[MoF6(OH)]⁻(aq), capped octahedral, singlet / B3LYP-D4/C-PCM with no outer waters / minimum Mo–F bond length 1.896 angstrom / maximum Mo–F bond length 1.939 angstrom / Mo–OH bond length 1.865 angstrom